Simulation summary

We ran Boltzmann equation in r2SCAN on orthorhombic Ra2Ge (Pnma) (remark: without scattering by electrons; metallic, and in good metals electrons carry most of the heat; the lattice part leaves out scattering by electrons, so may be too high) and found that its ratio of the lattice thermal conductivity in r2SCAN at 300 K in the best direction to that in the worst is 1.06, its lattice thermal conductivity in r2SCAN at 300 K in the worst direction is 0.62 W/(m K) and its mean lattice thermal conductivity at 300 K by the Boltzmann equation in r2SCAN is 0.64 W/(m K).

When monoclinic Ir2RuTe6 (C2/m) is calculated with Boltzmann equation in r2SCAN (remark: without scattering by electrons; metallic, and in good metals electrons carry most of the heat; the lattice part leaves out scattering by electrons, so may be too high), the ratio of the lattice thermal conductivity in r2SCAN at 300 K in the best direction to that in the worst is 3.16, the lattice thermal conductivity in r2SCAN at 300 K in the worst direction is 7.82 W/(m K) and the mean lattice thermal conductivity at 300 K by the Boltzmann equation in r2SCAN is 14.25 W/(m K).

We ran Boltzmann equation in r2SCAN on ZnRuO4 (P2/c) (remark: without scattering by spins) and found that its ratio of the lattice thermal conductivity in r2SCAN at 300 K in the best direction to that in the worst is 2.16, its lattice thermal conductivity in r2SCAN at 300 K in the worst direction is 3.49 W/(m K) and its mean lattice thermal conductivity at 300 K by the Boltzmann equation in r2SCAN is 5.10 W/(m K).

When monoclinic Sc4Te5Se (C2/m) is calculated with Boltzmann equation in r2SCAN (remark: without scattering by electrons), the ratio of the lattice thermal conductivity in r2SCAN at 300 K in the best direction to that in the worst is 2.45, the lattice thermal conductivity in r2SCAN at 300 K in the worst direction is 1.39 W/(m K) and the mean lattice thermal conductivity at 300 K by the Boltzmann equation in r2SCAN is 2.27 W/(m K).

We ran Boltzmann equation in r2SCAN on orthorhombic ScGdS3 (Pnma) (remark: without scattering by spins) and found that its ratio of the lattice thermal conductivity in r2SCAN at 300 K in the best direction to that in the worst is 1.16, its lattice thermal conductivity in r2SCAN at 300 K in the worst direction is 2.02 W/(m K) and its mean lattice thermal conductivity at 300 K by the Boltzmann equation in r2SCAN is 2.14 W/(m K).